DFT results

Q: What does r2SCAN give for YAlSi2 (P-3m1)?
A: The DOS within ~0.2 eV of E_F is 0.271 states/eV per atom.

Task: estimate the HISS result for the (110) surface of FeCoNi4 (Pmm2) (6.0 Å thick film).
Answer: DOS within ~0.2 eV of E_F 0.274 states/eV per atom and maximum atom-resolved spin moment 3.403 Bohr magnetons

Task: estimate the WC result for the (110) surface of Sc5PtNi4 (P4/mmm) (8.9 Å thick film) (remark: doubtful).
Answer: DOS within ~0.2 eV of E_F 0.695 states/eV per atom

Q: What does optB88-vdW give for the (100) surface of LaPtInGa2 (P4/nmm) (6.6 Å thick film)?
A: The DOS within ~0.2 eV of E_F is 0.563 states/eV per atom.

Q: What does HSE06 give for the (100) surface of AuAgIn (I4mm) (10.7 Å thick film)?
A: The DOS within ~0.2 eV of E_F is 0.268 states/eV per atom.

Task: estimate the r2SCAN result for the (101) surface of BaIr2B2 (I4/mmm) (7.4 Å film).
Answer: DOS within ~0.2 eV of E_F 0.450 states/eV per atom

Task: estimate the HSE06 result for Y4Co4Ga (C2/m).
Answer: DOS within ~0.2 eV of E_F 0.491 states/eV per atom

Q: What does HISS give for the (110) surface of MoCo2Al (P4/mmm) (9.5 Å thick film)?
A: The DOS within ~0.2 eV of E_F is 0.431 states/eV per atom.

Q: What does PBEsol give for the (11-20) surface of TiNb3C2P2 (P3m1) (8.1 Å thick film)?
A: The DOS within ~0.2 eV of E_F is 0.558 states/eV per atom.

Q: What does BEEF-vdW give for the (101) surface of IrNiSn4 (P4/mmm) (14.5 Å thick film)?
A: The DOS within ~0.2 eV of E_F is 0.345 states/eV per atom.

Task: estimate the r2SCAN+SOC result for Nb4VIr5 (P4/mmm).
Answer: DOS within ~0.2 eV of E_F 0.877 states/eV per atom

Task: estimate the r2SCAN result for a (001) thin film of SrPd5Bi2 (thickness ≈ 12 Å, indices referred to the ordered cell, As substituted for the outermost Bi).
Answer: DOS within ~0.2 eV of E_F 0.689 states/eV per atom

Task: estimate the HSE06 result for the (110) surface of Ni2CuAl3 (P4/mmm) (6.1 Å thick film).
Answer: DOS within ~0.2 eV of E_F 0.279 states/eV per atom

Q: What does HSE06 give for a (11-20) thin film of SrNiSi2 (film thickness ~10 Å, plane indexed on the ordered lattice) (remark: doubtful)?
A: The DOS within ~0.2 eV of E_F is 0.329 states/eV per atom.

Q: What does WC give for the (110) surface of Heusler ScCu2Ga (Fm-3m) (8.6 Å thick film)?
A: The DOS within ~0.2 eV of E_F is 0.551 states/eV per atom.

Q: What does PBEsol give for the (110) surface of VTaNbC3 (I4mm) (8.7 Å thick film)?
A: The DOS within ~0.2 eV of E_F is 0.484 states/eV per atom.